First-principles data

Crystal, Symmetry, Functional, Sizes of the largest moments within atomic spheres (Fe) [μB], Sizes of the largest moments within atomic spheres (Cu) [μB], Sizes of the largest moments within atomic spheres (O) [μB]
Cu3Fe2O18Se6, P21/c, HSE06, 4.02, 0.77, 0.11